Relaxed structures from a DFT study of Sr on Hf's site next to Ti on Hf's site in HfO2 (Pca21)

They can include metastable forms and reference structures, such as a clean host or a free molecule. Learned potentials proposed many of the starting structures, and made any amorphous part.

A periodic cell (Hf46O96SrTi, charge -2), relaxed in HSE06:
144
Lattice="-5.245 -10.0681 5.0615 -5.245 5.0341 -10.1229 5.245 -5.0341 -10.1229" pbc="T T T"
Hf -0.178 -1.185 -17.705
O -1.475 -4.926 -16.397
O -1.397 0.202 -16.402
O -0.717 -2.195 -15.898
Hf 0.157 -3.877 -15.173
Hf -2.45 -1.172 -15.17
Ti -2.341 -6.303 -15.122
O -3.783 -5.284 -14.005
O -1.192 -4.85 -13.897
O -3.834 -0.19 -13.909
O -1.218 0.197 -13.895
O -1.909 -7.222 -13.452
O -4.536 -2.9 -13.358
O 0.682 -2.871 -13.376
O -1.926 -2.178 -13.366
O -4.484 -7.889 -13.002
Hf -0.166 -6.209 -12.655
Hf -2.79 -3.907 -12.697
Hf -2.795 -8.916 -12.607
Hf -5.421 -6.208 -12.628
Hf 2.445 -3.864 -12.643
Hf -0.177 -1.176 -12.649
Hf -2.797 1.185 -12.628
O 3.707 -4.993 -11.459
O -1.392 -9.9 -11.386
O -4.02 -5.231 -11.402
O 1.154 -5.213 -11.382
O -1.429 -4.856 -11.388
O -4.032 -0.203 -11.384
O -1.414 0.188 -11.379
O -4.037 -10.277 -11.339
O -0.72 -7.22 -10.869
O -5.937 -2.181 -10.861
O -5.947 -7.163 -10.776
O -3.324 -2.879 -10.839
O 1.9 -2.862 -10.847
O -0.711 -2.166 -10.839
O -3.309 2.131 -10.791
O -3.259 -7.961 -10.682
Hf -2.472 -11.248 -10.123
Hf -5.078 -8.884 -10.119
Hf 0.179 -8.901 -10.137
Hf -2.45 -6.21 -10.103
Hf 2.774 -6.237 -10.084
Hf -5.067 -3.857 -10.123
Hf 0.158 -3.857 -10.123
Hf -2.459 -1.184 -10.121
Hf -5.073 1.162 -10.096
O -1.243 -9.852 -8.877
O -3.85 -5.222 -8.864
O 1.354 -5.232 -8.86
O -1.229 -4.838 -8.855
O -1.216 0.179 -8.86
O -3.86 -10.267 -8.837
O -6.467 -4.839 -8.849
O -3.835 -0.214 -8.846
O -6.447 0.16 -8.833
O 3.888 -4.969 -8.748
O -1.945 -12.259 -8.372
O -7.122 -2.2 -8.356
O -4.581 -7.888 -8.28
O 0.697 -7.88 -8.347
O 3.339 -7.298 -8.313
O -7.185 -7.184 -8.28
O -1.926 -7.164 -8.268
O -4.538 -2.869 -8.3
O 0.718 -2.856 -8.313
O -1.911 -2.176 -8.311
O -4.546 2.141 -8.289
Hf -0.205 -11.206 -7.62
Hf -2.822 -8.865 -7.609
Hf 2.432 -8.939 -7.556
Hf -5.425 -6.192 -7.577
Hf -0.162 -6.206 -7.583
Hf -8.027 -3.862 -7.597
Hf -2.79 -3.861 -7.59
Hf 2.46 -3.883 -7.603
Hf -5.427 -1.187 -7.557
Hf -0.163 -1.17 -7.598
Hf -2.798 1.171 -7.589
O 1.096 -10.138 -6.42
O -9.124 -5.312 -6.399
O -4.054 -10.239 -6.32
O -1.475 -9.722 -6.329
O -4.013 -5.217 -6.333
O 1.225 -5.208 -6.323
O -6.608 -4.774 -6.308
O -1.396 -4.821 -6.324
O -4.036 -0.183 -6.321
O -1.405 0.187 -6.329
O -0.837 -12.021 -5.928
O -8.382 -2.588 -5.856
O -3.358 -7.864 -5.776
O 1.909 -7.867 -5.778
O -5.962 -7.181 -5.778
O -0.682 -7.162 -5.752
O -3.31 -2.86 -5.785
O 1.929 -2.857 -5.771
O -0.687 -2.166 -5.789
O -3.335 2.162 -5.783
O -5.877 -2.115 -5.696
Hf -2.462 -11.2 -5.093
Hf -5.089 -8.874 -5.054
Hf 0.158 -8.907 -5.083
Hf -7.714 -6.183 -5.054
Hf -2.438 -6.205 -5.067
Hf -2.433 -1.177 -5.052
Sr 0.114 -13.831 -5.014
Hf -5.06 -3.858 -5.047
Hf 0.179 -3.847 -5.049
O -3.853 -10.238 -3.786
O -1.225 -9.876 -3.799
O -3.819 -5.216 -3.807
O -6.439 -4.858 -3.795
O -1.197 -4.855 -3.792
O -3.821 -0.198 -3.79
O -1.197 0.185 -3.804
O -9.013 -5.309 -3.682
O -1.877 -12.275 -3.297
O -4.528 -7.89 -3.252
O -1.892 -2.203 -3.285
O -7.134 -7.242 -3.242
O -1.914 -7.203 -3.249
O -4.529 -2.87 -3.233
O 0.709 -2.859 -3.236
Hf -2.792 -8.893 -2.531
Hf -5.417 -6.215 -2.53
Hf -0.157 -6.227 -2.536
Hf -2.778 -3.866 -2.533
Hf -0.161 -1.157 -2.487
O -4.03 -10.251 -1.273
O -1.41 -9.871 -1.257
O -4.021 -5.233 -1.287
O -1.398 -4.853 -1.26
O -3.323 -7.895 -0.722
O -5.947 -7.203 -0.717
O -3.331 -2.874 -0.745
O -0.685 -2.189 -0.698
Hf -2.462 -11.238 0.016
Hf -5.075 -8.887 0.009
Hf -2.437 -6.214 0.001
O -3.841 -10.225 1.235
O -3.82 -5.211 1.218
O -4.532 -7.882 1.83

A periodic cell (Hf46O96SrTi, charge -3, net moment 1 μB), relaxed in HSE06:
144
Lattice="-5.245 -10.0681 5.0615 -5.245 5.0341 -10.1229 5.245 -5.0341 -10.1229" pbc="T T T"
Hf -0.173 -1.18 -17.69
O -1.397 -4.836 -16.456
O -1.408 0.198 -16.393
O -0.708 -2.176 -15.876
Hf -2.435 -6.192 -15.189
Hf 0.183 -3.864 -15.181
Hf -2.457 -1.179 -15.16
O -3.782 -5.167 -13.991
O -1.177 -4.838 -13.908
O -3.834 -0.179 -13.905
O -1.22 0.196 -13.885
O -1.899 -7.214 -13.382
O -4.541 -2.854 -13.361
O 0.691 -2.865 -13.37
O -1.926 -2.172 -13.355
O -4.485 -7.803 -12.949
Hf -0.17 -6.21 -12.65
Hf -2.813 -3.895 -12.662
Hf -2.819 -8.872 -12.588
Hf 2.453 -3.85 -12.634
Hf -0.171 -1.173 -12.642
Hf -2.798 1.187 -12.617
Ti -5.486 -6.265 -12.538
O 3.713 -4.984 -11.453
O -1.391 -9.883 -11.392
O -4.014 -5.245 -11.402
O 1.165 -5.217 -11.378
O -1.415 -4.844 -11.389
O -4.036 -0.202 -11.378
O -1.41 0.184 -11.374
O -4.044 -10.272 -11.328
O -5.941 -2.192 -10.859
O -0.709 -7.203 -10.841
O -3.332 -2.876 -10.831
O 1.892 -2.862 -10.837
O -0.712 -2.166 -10.829
O -3.304 2.122 -10.771
O -5.975 -7.189 -10.714
O -3.247 -7.978 -10.638
Hf -5.078 -3.905 -10.151
Hf -2.469 -11.233 -10.133
Hf -5.086 -8.877 -10.101
Hf 0.172 -8.899 -10.141
Hf -2.466 -6.199 -10.116
Hf 2.772 -6.228 -10.092
Hf 0.161 -3.861 -10.119
Hf -2.459 -1.187 -10.12
Hf -5.077 1.171 -10.098
O -1.241 -9.856 -8.881
O -3.857 -5.236 -8.858
O 1.347 -5.241 -8.855
O -6.465 -4.845 -8.851
O -1.242 -4.837 -8.856
O -6.444 0.151 -8.859
O -1.221 0.183 -8.858
O -3.852 -10.276 -8.825
O -3.832 -0.211 -8.847
O 3.878 -4.987 -8.732
O -1.936 -12.258 -8.393
O 0.687 -7.894 -8.325
O 3.347 -7.306 -8.324
O -7.198 -7.182 -8.253
O -1.933 -7.162 -8.251
O -4.53 -2.878 -8.318
O 0.698 -2.872 -8.299
O -7.127 -2.188 -8.343
O -1.917 -2.172 -8.306
O -4.55 2.142 -8.282
O -4.584 -7.909 -8.244
Hf -0.202 -11.217 -7.633
Hf -2.813 -8.871 -7.598
Hf 2.437 -8.916 -7.585
Hf -5.433 -6.197 -7.573
Hf -0.173 -6.207 -7.574
Hf -8.05 -3.859 -7.573
Hf -2.796 -3.866 -7.594
Hf 2.461 -3.873 -7.595
Hf -5.4 -1.195 -7.59
Hf -0.162 -1.172 -7.596
Hf -2.791 1.172 -7.594
O 1.19 -10.235 -6.366
O -9.144 -5.349 -6.389
O -4.034 -10.243 -6.313
O -1.414 -9.721 -6.337
O -4.013 -5.222 -6.331
O 1.219 -5.216 -6.315
O -6.603 -4.804 -6.317
O -1.396 -4.822 -6.323
O -4.012 -0.192 -6.322
O -1.401 0.19 -6.332
O -0.865 -12.054 -5.978
O -8.441 -2.761 -5.899
O -3.341 -7.878 -5.76
O 1.912 -7.881 -5.794
O -5.959 -7.187 -5.762
O -3.3 -2.867 -5.783
O 1.915 -2.857 -5.769
O -0.688 -2.161 -5.78
O -5.866 -2.131 -5.757
O -3.33 2.17 -5.79
O -0.675 -7.159 -5.729
Hf -2.427 -11.204 -5.057
Hf -5.082 -8.878 -5.051
Hf -2.435 -6.207 -5.06
Hf -5.068 -3.856 -5.059
Hf -2.434 -1.175 -5.051
Sr 0.087 -13.808 -4.961
Hf 0.158 -8.922 -5.043
Hf -7.721 -6.171 -5.048
Hf 0.18 -3.847 -5.048
O -3.869 -10.252 -3.783
O -1.248 -9.86 -3.785
O -3.822 -5.213 -3.807
O -6.44 -4.853 -3.803
O -1.205 -4.845 -3.793
O -3.816 -0.187 -3.787
O -1.202 0.192 -3.805
O -9.022 -5.288 -3.665
O -1.898 -12.296 -3.318
O -4.53 -7.894 -3.252
O -1.9 -2.199 -3.279
O -7.142 -7.232 -3.236
O -1.928 -7.189 -3.235
O -4.527 -2.863 -3.242
O 0.701 -2.865 -3.224
Hf -2.773 -8.915 -2.538
Hf -5.419 -6.212 -2.54
Hf -0.17 -6.215 -2.529
Hf -2.783 -3.864 -2.535
Hf -0.162 -1.15 -2.492
O -4.028 -10.255 -1.276
O -1.416 -9.891 -1.253
O -4.028 -5.231 -1.285
O -1.408 -4.854 -1.262
O -3.32 -7.901 -0.728
O -5.949 -7.197 -0.73
O -3.336 -2.874 -0.737
O -0.696 -2.193 -0.701
Hf -2.457 -11.238 0.021
Hf -5.072 -8.887 -0.004
Hf -2.437 -6.228 0.001
O -3.861 -10.235 1.239
O -3.824 -5.202 1.224
O -4.534 -7.869 1.78

A periodic cell (Hf46O96SrTi, charge -4, net moment 2 μB), relaxed in HSE06:
144
Lattice="-5.245 -10.0681 5.0615 -5.245 5.0341 -10.1229 5.245 -5.0341 -10.1229" pbc="T T T"
Hf -0.168 -1.181 -17.697
O -1.403 -4.84 -16.453
O -1.402 0.199 -16.4
O -0.712 -2.179 -15.877
Hf -2.442 -6.194 -15.177
Hf 0.181 -3.865 -15.184
Hf -2.454 -1.177 -15.163
O -3.791 -5.162 -13.983
O -1.181 -4.836 -13.908
O -3.831 -0.175 -13.907
O -1.218 0.202 -13.893
O -1.898 -7.208 -13.376
O -4.548 -2.851 -13.358
O 0.685 -2.865 -13.38
O -1.929 -2.169 -13.354
O -4.487 -7.931 -12.926
Hf -0.172 -6.209 -12.651
Hf -2.82 -3.897 -12.652
Hf -2.845 -8.878 -12.595
Hf 2.453 -3.843 -12.634
Hf -0.172 -1.17 -12.649
Hf -2.797 1.192 -12.621
Ti -5.499 -6.201 -12.545
O 3.713 -4.982 -11.455
O -1.371 -9.891 -11.389
O -3.954 -5.23 -11.352
O 1.173 -5.225 -11.379
O -1.393 -4.83 -11.39
O -4.034 -0.188 -11.381
O -1.409 0.188 -11.379
O -4.032 -10.3 -11.326
O 1.859 -2.856 -10.867
O -0.704 -7.195 -10.836
O -3.338 -2.851 -10.841
O -5.923 -2.154 -10.832
O -0.717 -2.159 -10.827
O -3.306 2.121 -10.766
O -5.975 -7.168 -10.656
O -3.228 -7.991 -10.611
Hf -2.468 -11.231 -10.145
Hf -5.077 -8.864 -10.122
Hf 0.168 -8.901 -10.149
Hf -2.466 -6.193 -10.115
Hf 2.772 -6.229 -10.098
Hf -5.076 -3.906 -10.149
Hf 0.158 -3.863 -10.126
Hf -2.461 -1.179 -10.123
Hf -5.082 1.17 -10.096
O -1.246 -9.856 -8.889
O 1.343 -5.245 -8.859
O -1.249 -4.838 -8.855
O -6.449 0.152 -8.856
O -1.229 0.185 -8.86
O -3.854 -10.28 -8.828
O -3.859 -5.239 -8.837
O -6.462 -4.841 -8.828
O -3.838 -0.216 -8.849
O 3.875 -5.012 -8.741
O -1.938 -12.263 -8.415
O 0.681 -7.897 -8.321
O 3.344 -7.318 -8.327
O -4.532 -2.88 -8.303
O 0.675 -2.889 -8.293
O -7.134 -2.185 -8.337
O -1.926 -2.171 -8.305
O -4.558 2.124 -8.271
O -4.589 -7.916 -8.237
O -7.212 -7.167 -8.23
O -1.935 -7.158 -8.234
Hf -0.209 -11.215 -7.643
Hf -2.815 -8.874 -7.605
Hf 2.431 -8.919 -7.583
Hf -5.434 -6.201 -7.572
Hf -0.175 -6.208 -7.572
Hf -8.052 -3.863 -7.57
Hf -2.799 -3.868 -7.587
Hf 2.467 -3.872 -7.608
Hf -5.407 -1.198 -7.589
Hf -0.166 -1.177 -7.602
Hf -2.793 1.168 -7.594
O 1.185 -10.246 -6.361
O -1.401 -9.73 -6.361
O -9.146 -5.344 -6.391
O -4.035 -10.238 -6.32
O -4.014 -5.224 -6.321
O 1.219 -5.223 -6.312
O -6.604 -4.803 -6.311
O -1.395 -4.824 -6.32
O -4.014 -0.2 -6.322
O -1.401 0.184 -6.334
O -0.898 -12.084 -6.022
O -8.443 -2.763 -5.892
O -3.334 -7.883 -5.755
O 1.91 -7.882 -5.792
O -5.954 -7.191 -5.757
O -3.298 -2.871 -5.773
O 1.919 -2.85 -5.781
O -0.689 -2.162 -5.776
O -5.868 -2.132 -5.752
O -3.33 2.159 -5.791
O -0.675 -7.159 -5.719
Hf -2.428 -11.211 -5.063
Hf -5.079 -8.883 -5.051
Hf -7.721 -6.174 -5.052
Hf -2.433 -6.212 -5.051
Hf -5.072 -3.859 -5.055
Hf 0.19 -3.845 -5.052
Hf 0.151 -8.928 -5.039
Hf -2.433 -1.175 -5.049
Sr 0.078 -13.787 -4.931
O -3.895 -10.276 -3.786
O -1.321 -9.803 -3.826
O -3.821 -5.211 -3.805
O -6.437 -4.864 -3.808
O -1.201 -4.839 -3.793
O -3.816 -0.185 -3.788
O -1.2 0.19 -3.808
O -9.028 -5.34 -3.68
O -1.931 -12.356 -3.408
O -4.527 -7.898 -3.257
O -1.903 -2.194 -3.274
O -7.139 -7.24 -3.234
O -1.936 -7.168 -3.209
O -4.528 -2.863 -3.238
O 0.698 -2.863 -3.227
Hf -2.776 -8.926 -2.541
Hf -5.418 -6.213 -2.54
Hf -0.171 -6.212 -2.521
Hf -2.781 -3.864 -2.536
Hf -0.158 -1.144 -2.492
O -4.024 -10.253 -1.283
O -4.022 -5.231 -1.288
O -1.407 -4.84 -1.261
O -1.417 -9.782 -1.194
O -3.335 -7.884 -0.726
O -5.953 -7.207 -0.739
O -3.336 -2.878 -0.736
O -0.693 -2.192 -0.703
Hf -2.436 -11.222 0.009
Hf -5.066 -8.886 -0.005
Hf -2.435 -6.228 -0.001
O -3.86 -10.233 1.235
O -3.828 -5.2 1.222
O -4.534 -7.87 1.778

A periodic cell (Hf46O96SrTi, charge -2), relaxed in DD-r2SCAN (21.2% exact exchange):
144
Lattice="-5.2256 -10.0338 5.043 -5.2256 5.0169 -10.086 5.2256 -5.0169 -10.086" pbc="T T T"
Hf -0.176 -1.179 -17.642
O -1.457 -4.9 -16.342
O -1.385 0.204 -16.346
O -0.708 -2.181 -15.827
Ti -2.352 -6.266 -15.078
Hf 0.155 -3.868 -15.12
Hf -2.441 -1.168 -15.116
O -3.784 -5.278 -13.945
O -1.203 -4.828 -13.853
O -3.827 -0.197 -13.86
O -1.22 0.2 -13.848
O -1.916 -7.189 -13.392
O -4.527 -2.901 -13.299
O 0.672 -2.872 -13.316
O -1.927 -2.164 -13.304
O -4.484 -7.88 -12.932
Hf -2.781 -8.887 -12.562
Hf -5.4 -6.187 -12.582
Hf -0.172 -6.188 -12.615
Hf -2.78 -3.895 -12.647
Hf 2.435 -3.855 -12.599
Hf -0.176 -1.171 -12.604
Hf -2.785 1.176 -12.583
O -3.998 -5.221 -11.358
O 3.698 -4.974 -11.42
O -4.014 -10.251 -11.299
O -1.379 -9.862 -11.346
O 1.155 -5.205 -11.343
O -1.416 -4.835 -11.349
O -4.01 -0.21 -11.344
O -1.4 0.19 -11.34
O -0.712 -7.19 -10.819
O -3.306 -2.878 -10.788
O 1.903 -2.863 -10.795
O -5.91 -2.168 -10.81
O -0.701 -2.154 -10.788
O -5.92 -7.131 -10.721
O -3.29 2.113 -10.739
O -3.239 -7.943 -10.63
Hf -2.462 -11.211 -10.086
Hf -5.059 -8.856 -10.086
Hf 0.177 -8.875 -10.1
Hf -2.441 -6.189 -10.067
Hf 2.762 -6.214 -10.05
Hf -5.051 -3.849 -10.085
Hf 0.157 -3.85 -10.087
Hf -2.45 -1.18 -10.085
Hf -5.055 1.155 -10.06
O -3.853 -10.24 -8.807
O -1.245 -9.817 -8.847
O -3.843 -5.213 -8.831
O 1.341 -5.223 -8.828
O -6.452 -4.819 -8.818
O -1.231 -4.819 -8.824
O -3.829 -0.222 -8.815
O -6.431 0.163 -8.803
O -1.22 0.182 -8.83
O 3.867 -4.95 -8.719
O -1.943 -12.21 -8.324
O 0.686 -7.867 -8.299
O 3.32 -7.267 -8.271
O -4.528 -2.869 -8.258
O 0.709 -2.857 -8.272
O -7.102 -2.188 -8.316
O -1.911 -2.164 -8.269
O -4.57 -7.871 -8.239
O -7.165 -7.155 -8.238
O -1.925 -7.134 -8.226
O -4.535 2.125 -8.246
Hf -0.2 -11.167 -7.589
Hf -2.81 -8.84 -7.585
Hf -5.404 -6.172 -7.55
Hf -0.162 -6.187 -7.553
Hf -7.999 -3.852 -7.569
Hf -2.78 -3.853 -7.562
Hf 2.45 -3.873 -7.575
Hf -0.162 -1.167 -7.571
Hf -2.787 1.163 -7.562
Hf 2.427 -8.911 -7.532
Hf -5.407 -1.185 -7.53
O 1.123 -10.131 -6.379
O -9.086 -5.303 -6.377
O -4.028 -10.212 -6.301
O -1.451 -9.684 -6.314
O -3.993 -5.207 -6.31
O 1.228 -5.199 -6.301
O -6.578 -4.756 -6.288
O -1.384 -4.803 -6.301
O -4.012 -0.191 -6.3
O -1.391 0.19 -6.308
O -0.821 -11.966 -5.89
O -3.295 -2.859 -5.753
O -8.347 -2.595 -5.827
O -0.68 -2.154 -5.757
O 1.908 -7.852 -5.745
O -3.337 -7.849 -5.743
O -5.932 -7.153 -5.746
O -0.672 -7.133 -5.715
O 1.927 -2.856 -5.739
O -5.856 -2.1 -5.664
O -3.316 2.143 -5.748
Hf -2.452 -11.162 -5.075
Hf 0.161 -8.884 -5.064
Sr 0.113 -13.787 -4.998
Hf -5.07 -8.849 -5.037
Hf -7.686 -6.164 -5.035
Hf -2.431 -6.185 -5.047
Hf -5.046 -3.845 -5.029
Hf 0.177 -3.839 -5.031
Hf -2.426 -1.172 -5.036
O -3.847 -10.212 -3.774
O -1.229 -9.837 -3.788
O -3.814 -5.206 -3.793
O -6.422 -4.838 -3.782
O -1.201 -4.834 -3.78
O -3.819 -0.207 -3.779
O -1.204 0.19 -3.792
O -8.985 -5.297 -3.671
O -1.876 -12.227 -3.274
O -1.892 -2.191 -3.264
O -4.518 -7.873 -3.229
O -7.112 -7.212 -3.218
O -1.915 -7.173 -3.223
O -4.521 -2.87 -3.208
O 0.7 -2.859 -3.213
Hf -2.781 -8.867 -2.523
Hf -5.396 -6.194 -2.522
Hf -0.156 -6.206 -2.527
Hf -2.767 -3.856 -2.524
Hf -0.162 -1.153 -2.48
O -4.007 -10.224 -1.27
O -1.397 -9.835 -1.255
O -3.999 -5.224 -1.28
O -1.386 -4.834 -1.257
O -3.305 -7.878 -0.708
O -5.918 -7.173 -0.702
O -3.313 -2.875 -0.728
O -0.677 -2.177 -0.686
Hf -2.454 -11.199 0.016
Hf -5.058 -8.861 0.008
Hf -2.429 -6.194 0
O -3.838 -10.2 1.231
O -3.815 -5.202 1.217
O -4.524 -7.865 1.835

A periodic cell (Hf46O96SrTi, charge -3, net moment 1 μB), relaxed in DD-r2SCAN (21.2% exact exchange):
144
Lattice="-5.2256 -10.0338 5.043 -5.2256 5.0169 -10.086 5.2256 -5.0169 -10.086" pbc="T T T"
Hf -0.174 -1.175 -17.629
O -1.386 -4.816 -16.398
O -1.397 0.201 -16.338
O -0.701 -2.162 -15.808
Hf -2.433 -6.169 -15.134
Hf 0.179 -3.854 -15.128
Hf -2.449 -1.174 -15.107
O -3.789 -5.169 -13.931
O -1.188 -4.816 -13.86
O -3.83 -0.185 -13.857
O -1.225 0.201 -13.839
O -1.902 -7.183 -13.321
O -4.532 -2.855 -13.301
O 0.68 -2.864 -13.311
O -1.928 -2.158 -13.295
O -4.48 -7.797 -12.881
Hf -0.172 -6.188 -12.606
Hf -2.805 -3.886 -12.617
Hf 2.442 -3.841 -12.591
Hf -0.172 -1.168 -12.6
Hf -2.789 1.18 -12.575
Hf -2.807 -8.85 -12.545
Ti -5.457 -6.235 -12.498
O -1.379 -9.846 -11.353
O -3.992 -5.233 -11.359
O 3.702 -4.964 -11.413
O -4.022 -10.245 -11.291
O 1.165 -5.206 -11.339
O -1.404 -4.822 -11.35
O -4.015 -0.208 -11.34
O -1.399 0.188 -11.336
O -0.701 -7.171 -10.79
O -3.315 -2.875 -10.782
O 1.892 -2.86 -10.789
O -5.914 -2.177 -10.808
O -0.704 -2.152 -10.78
O -5.948 -7.154 -10.662
O -3.287 2.107 -10.722
O -3.227 -7.96 -10.586
Hf -2.462 -11.195 -10.098
Hf 0.169 -8.871 -10.105
Hf -5.068 -8.847 -10.072
Hf -2.458 -6.179 -10.079
Hf 2.759 -6.205 -10.058
Hf -5.062 -3.893 -10.114
Hf 0.159 -3.851 -10.084
Hf -2.452 -1.181 -10.085
Hf -5.061 1.163 -10.064
O -1.246 -9.818 -8.853
O -3.849 -10.247 -8.798
O -3.852 -5.224 -8.826
O 1.334 -5.229 -8.824
O -6.451 -4.823 -8.822
O -1.246 -4.817 -8.826
O -3.828 -0.217 -8.818
O -6.431 0.157 -8.829
O -1.226 0.187 -8.83
O 3.856 -4.968 -8.704
O -1.937 -12.209 -8.351
O 0.677 -7.876 -8.283
O 3.326 -7.274 -8.281
O -4.523 -2.877 -8.276
O 0.688 -2.869 -8.259
O -7.11 -2.174 -8.303
O -1.919 -2.159 -8.265
O -4.576 -7.89 -8.206
O -7.18 -7.15 -8.213
O -1.933 -7.13 -8.208
O -4.541 2.125 -8.241
Hf -0.203 -11.176 -7.608
Hf 2.428 -8.89 -7.559
Hf -2.805 -8.844 -7.576
Hf -2.787 -3.856 -7.567
Hf 2.452 -3.86 -7.569
Hf -5.383 -1.19 -7.563
Hf -0.164 -1.167 -7.571
Hf -2.782 1.164 -7.569
Hf -5.415 -6.175 -7.549
Hf -0.172 -6.185 -7.547
Hf -8.023 -3.849 -7.547
O -9.108 -5.336 -6.368
O -4.013 -10.214 -6.295
O 1.194 -10.208 -6.342
O -1.403 -9.681 -6.322
O -3.993 -5.211 -6.31
O 1.221 -5.205 -6.294
O -6.574 -4.785 -6.298
O -1.385 -4.802 -6.302
O -3.992 -0.198 -6.302
O -1.39 0.193 -6.312
O -0.853 -11.999 -5.947
O -8.402 -2.763 -5.865
O 1.91 -7.865 -5.759
O -3.285 -2.866 -5.751
O -3.313 2.153 -5.758
O -3.324 -7.86 -5.729
O -5.932 -7.157 -5.731
O -0.667 -7.128 -5.695
O 1.913 -2.855 -5.738
O -5.841 -2.116 -5.724
O -0.682 -2.148 -5.749
Hf -2.422 -11.164 -5.042
Hf -5.065 -8.852 -5.036
Hf 0.155 -8.894 -5.027
Hf -7.694 -6.151 -5.032
Hf -2.43 -6.186 -5.043
Hf -5.053 -3.844 -5.042
Hf 0.177 -3.837 -5.031
Hf -2.428 -1.17 -5.035
Sr 0.084 -13.761 -4.944
O -3.864 -10.224 -3.772
O -1.255 -9.818 -3.777
O -3.818 -5.202 -3.795
O -6.426 -4.831 -3.79
O -1.21 -4.824 -3.781
O -3.814 -0.195 -3.776
O -1.21 0.197 -3.794
O -8.997 -5.279 -3.657
O -1.895 -12.248 -3.3
O -1.901 -2.185 -3.258
O -4.522 -7.876 -3.23
O -7.122 -7.201 -3.213
O -1.93 -7.157 -3.211
O -4.519 -2.862 -3.218
O 0.69 -2.864 -3.202
Hf -2.766 -8.886 -2.531
Hf -5.399 -6.189 -2.532
Hf -0.17 -6.193 -2.522
Hf -2.773 -3.854 -2.527
Hf -0.164 -1.146 -2.485
O -4.007 -10.227 -1.275
O -1.404 -9.852 -1.255
O -4.006 -5.221 -1.282
O -1.396 -4.833 -1.26
O -3.304 -7.883 -0.714
O -5.922 -7.166 -0.717
O -3.318 -2.873 -0.724
O -0.69 -2.18 -0.688
Hf -2.45 -11.197 0.017
Hf -5.056 -8.86 -0.005
Hf -2.431 -6.205 -0.001
O -3.857 -10.209 1.232
O -3.819 -5.191 1.219
O -4.526 -7.851 1.785
